Calculated properties

H2 on F/Ir(211) at an F precoverage of 14.6 atoms/nm², 1.09 nm² cell
functional: r²SCAN+rVV10//rev-vdW-DF2
remark: the same calculation in rev-vdW-DF2 missed its lab check on clean surfaces; an adsorbed state may be short-lived; it may split as it lands; the layer has a lower arrangement that the search missed
change in adsorbate binding energy from the clean surface (positive = weakened, negative = strengthened): 0.01 eV

amorphous In-Ga-Zn-O (In:Ga:Zn = 1:1:2), O atom (neighbours Ga at 1.97 Å (which has 4 O), Ga at 1.98 Å (4 O), Zn at 1.99 Å (4 O), In at 2.31 Å (5 O); 1.99 Å from the defect) at an O vacancy (charge +2; the missing O was bonded to 1 Ga and 3 Zn; nearest metals Zn at 1.7 Å, Zn at 2.4 Å, Ga at 2.4 Å, Zn at 3.0 Å and Ga at 3.3 Å)
functional: r²SCAN ΔSCF
remark: not checked against measurements; a learned potential made the glass; includes a lasting rearrangement of the glass; without the cell's charged background, about 0.2 eV higher per unit of positive charge
oxygen 1s core-level binding energy minus its mean value in the film without defects: 0.49 eV

amorphous Ga-Zn-O with Ga:Zn = 1:5, O atom (bonded to 1 Ga and 2 Zn; 3.67 Å from the defect) at interstitial H (charge -1; as H on metal; nearest metals Zn at 1.7 Å, Ga at 1.8 Å, Zn at 2.2 Å, Zn at 3.0 Å and Zn at 3.1 Å)
functional: r²SCAN
remark: such values missed their lab check; a learned potential made the glass; usually not the lowest form at this charge
¹⁷O quadrupole coupling constant (C_Q): 3.04 MHz
asymmetry ηQ of the quadrupole coupling tensor: 0.42

the reaction Ti(CH3)Cl2* → Ti(CH3)Cl* + Cl* on Si-terminated C49-TiSi2(021) (axes a < c < b)
functional: harmonic transition-state theory on RPBE//rev-vdW-DF2
remark: the saddle has no imaginary mode on a rigid slab; the barrier may be far too high, as the path may not begin at the reactant's lowest pose; the saddle is mainly another motion than the bond's breaking
log10 of the reverse reaction rate per site in s⁻¹ at unit coverages and 300 °C: 3.4

Cl transfer to the surface (SiH2Cl2* → SiH2Cl* + Cl*) on the Si-terminated CoSi2(111) slab with a preadsorbed Co layer of 5.4 atoms nm⁻², 1.12 nm² cell
functional: optB88-vdW//rev-vdW-DF2
remark: the same calculation in rev-vdW-DF2 missed its lab check on clean surfaces' barriers; an adsorbed state may be short-lived; it may split as it lands; the barrier may be far too high, as the path may not begin at the reactant's lowest pose; the program warned about an electronic state
barrier height from the adsorbed reactant to the transition state: 1.70 eV

a Ga vacancy near the interface of SiO2 on the polar faces of GaN, 3.9 Å into the GaN from interface 2, the N face, (000-1), of GaN against SiO2, at a site bonded to 4 N, Fermi level at the VBM of GaN, against α-Ga
functional: HISS
remark: one site in one model; the defect moves or rebonds away from this site; not converged with the cell's size; a hybrid's energy for a metal is a doubtful reference; not checked against measurements
formation energy of the +2 charge state: 5.34 eV

otherwise unpassivated InN(10-10) surface, reaction NH3(g) + C2H5* → NH2* + C2H6(g) (exchange with a surface group; the molecule's H atom bonds to the surface group's C atom, and the rest of the molecule stays on the surface) at a surface In atom, a neighbouring N bears H, 1.61 nm² cell
functional: HSE06-D3(BJ)//r²SCAN+rVV10
remark: not checked against measurements; the barrier may be largely the molecule's release from another site
activation energy from the adsorbed state: 1.63 eV
ETS − E(separated reactants): 0.14 eV
reverse activation barrier measured from the adsorbed final state: 0.41 eV

single W adatom on the Ru(0001) surface whose outermost layer is one-quarter Ag
functional: transition-state theory on PBEsol
remark: not checked against measurements; the added element's arrangement is assumed
per-path rate constant for hopping in the lowest-barrier direction at 25 °C: 8.6e-30 s⁻¹
per-path rate constant for hopping in the lowest-barrier direction at 100 °C: 1.9e-21 s⁻¹
per-path rate constant for hopping in the lowest-barrier direction at 250 °C: 6e-12 s⁻¹
per-path rate constant for hopping in the lowest-barrier direction at 400 °C: 1.1e-06 s⁻¹

the aqueous cleavage of the Ge-S bond of GeH2(OH)-SGeH3 (a cluster model of GeS2) by water, 3 further explicit waters, in pure water, associative path
functional: ωB97M-V/SMD//B3LYP-D4
remark: this method missed its lab check; in ωB97M-V/SMD it lies below a neighboring minimum, so is no barrier from that side
Gibbs free energy of the first transition state (Ge-O bond formation and 2 H transfers) relative to the separated reactants at 25 °C: 88.5 kJ mol⁻¹

amorphous In-Ga-Zn-O (In:Ga:Zn = 5:1:6), metal with a share of the trapped electrons at an O vacancy holding one H (charge -1; with two electrons trapped on metals)
functional: LAK ΔSCF on r²SCAN geometries
remark: not checked against measurements; a learned potential made the glass; most sites may ionize in a larger cell; most sites are probably less stable than at charge +1
Ga 2p ΔBE spread (1σ over the 5 selected sites that are Ga): 0.27 eV
Zn 2p ΔBE spread (1σ over the 11 selected sites that are Zn): 0.23 eV

Q³ α-cristobalite SiO2(101) surface (4.9 SiOH nm⁻²), band of the O-H stretch of weakly hydrogen-bonded OH bonded to Hf and Si (one mode per cell) at the reacting site after the step B-O-H* + HfCl4 → B-O-HfCl3* + HCl (earlier: BCl3 binds at O-H and loses Cl as HCl, then H2O replaces the grafted group's Cl with OH, releasing HCl (twice)), 1.6 nm² cell
functional: PBEsol
remark: not checked against measurements; the product may have lower forms
surface-normal component of the infrared intensity per cell: 110 km/mol

bixbyite In2O3 (Ia-3, cubic), Zn on the In site paired with Zn on the In site (ZnIn–ZnIn), in its lowest form at each charge
functional: DD-r²SCAN
remark: the pair may not be bound; not checked against measurements
lowest principal elastic dipole moment at charge -2 and EF = Ev (positive sign: defect expands the lattice): -7.1 eV
second-largest principal value of the elastic dipole tensor Pij at q = -2 with the Fermi level at the valence band edge (positive sign for expansion): -6.4 eV
maximum principal elastic dipole, charge -2, EF − E_VBM = 0 (positive for expansion): -5.5 eV

gaseous Ru(Me-amd)2(CO), name: carbonylbis(N,N'-dimethylacetamidinato)ruthenium
functional: G0W0@ωB97X-D3(BJ)//ωB97X-D3(BJ)
remark: not checked against measurements
binding energy of occupied level 7, counted from the highest, with levels of like energy grouped: 10.2 eV
binding energy of occupied level 8, counted from the highest, with levels of like energy grouped: 10.7 eV
binding energy of occupied level 9, counted from the highest, with levels of like energy grouped: 11.5 eV
binding energy of occupied level 10, counted from the highest, with levels of like energy grouped: 11.7 eV
binding energy of occupied level 11, counted from the highest, with levels of like energy grouped: 11.8 eV
binding energy of occupied level 12, counted from the highest, with levels of like energy grouped: 13.4 eV

Si(100)-(2×1):H,OH with one of each on every dimer and all OH along the same edge of the row, In atom (bonded to 3 Cl, and to O of the surface) of intact adsorbed InCl3, coverage 0.85 per nm²
functional: r²SCAN ΔSCF on r²SCAN+rVV10 geometries
remark: not checked against measurements; the surface is metastable, as it has a lower form
initial-state term of ΔEB(In 3d5/2) relative to In attached to 3 Cl in InCl3 gas: -1.35 eV

amorphous In-Ga-Zn oxide (In:Ga:Zn = 1:3:6), O atom (bonded to 2 Ga and 2 Zn; 3.52 Å from the defect) at an O vacancy holding two H (charge +2; as one H on metal and a hydroxyl; the missing O was bonded to 1 Ga and 3 Zn; nearest metals Ga at 1.6 Å, Zn at 2.1 Å, Zn at 2.1 Å, Zn at 2.6 Å and In at 3.4 Å)
functional: r²SCAN
remark: such values missed their lab check; a learned potential made the glass
¹⁷O quadrupole coupling constant (C_Q): -2.31 MHz
asymmetry ηQ of the quadrupole coupling tensor: 0.84

amorphous HfO2 with 6.7 OH per nm², F atom (in CHF2; bonded to C) of reacted CF2 (turned into CHF2 (with H from the slab, on Hf and O)), coverage 0.84 per nm²
functional: HSE06 ΔSCF on r²SCAN+rVV10 geometries
remark: its lab check passed, but had no case like this; one small patch, and a learned potential made the glass; other products may be lower
EB(F 1s) (adsorbate-free surface E_vac = 0, calibrated to one experimental line): 691.47 eV